Computed values

crystal & symmetry & functional & min. optical phonon freq. at Γ (imag. as negative) [cm⁻¹] \\
\hline
InBi & No. 123 & PBEsol & 12.80 \\